First-principles data

[DFT (PBE)] ordered Sn0.25Ge0.75 (space group P3m1), (11-20) slab, slab thickness 10.4 Å, H-passivated: IP = 4.4 eV
[r2SCAN meta-GGA] ordered In0.25Al0.75As0.75P0.25 (space group Cm): V/N = 23 Å3/atom
[optB88-vdW] MoNbS2Se2 (space group P-6m2), neutral vacancy on the Mo sublattice (V_Mo), pure-element reservoirs, 24-atom supercell (remark: doubtful: it includes the strain energy of another functional's geometry): defect formation enthalpy ΔHf = 4.7 eV
[MACE-MPA-0 (machine-learned potential)] RuBiO3 (space group R3c): V/N = 13 Å3/atom
[AM05] GeC7 (space group P-43m): E_form = 0.7 eV per atom
[DFT (PBEsol)] Au4Cu (space group C2/m), (001) surface, 17.5 Å film: work function Φ = 5.2 eV
[DFT (PBE)] TiMoAl10 (space group P312): unit-cell parameter a = 4.945 angstrom, c = 9.000 angstrom
[PET-MAD-S 1.6 (machine-learned potential)] ordered In0.5Al0.5N (space group I-42d), (110) slab, d_slab = 10.0 Å: γ_surf = 1.9 J/m2
[DFT (PBEsol)] FeSe, (10-10) thin film, thickness ~10 Å, S replacing the outermost Se atoms: average nearest-neighbor distance = 2.407 angstrom, thickness t measured between outermost atomic centres = 8.274 angstrom, substituent–host NN distance in the slab = 2.392 angstrom
[DFT (PBE)] ordered W0.5Mo0.5GeSi (space group Cm), (010) slab, d_slab = 8.2 Å: average nearest-neighbor distance = 2.594 angstrom, geometric slab thickness excluding atomic radii = 6.773 angstrom, smallest interatomic separation = 2.520 angstrom
[PBE+D3(BJ)] TaYSe6 (space group Pm), 2D slab, 2-layer stack: average nearest-neighbor distance = 2.599 angstrom, thickness t measured between outermost atomic centres = 16.38 angstrom, mean interlayer spacing ⟨d⟩ = 9.581 angstrom
[DFT (PBEsol)] ordered Sn0.5Si0.5C (space group P3m1), neutral vacancy on the Si sublattice (V_Si) (site 1 of 3), 36-atom supercell (remark: doubtful: the moment doesn't fit the electron count, so bands are partly filled on this k-mesh): total spin magnetic moment of the cell = 0.766 Bohr magnetons, highest spin moment of any atom = 0.065 Bohr magnetons